First-principles data

According to RPBE//rev-vdW-DF2, the surface step CH<sub>3</sub>OH* + Cl* → CH<sub>3</sub>O* + HCl* on the (110) face of molybdenum (remark: probably too high; no saddle, and the path may rise further) has a top of the proposed energy profile, referenced to the individually adsorbed reactants of 1.44 eV.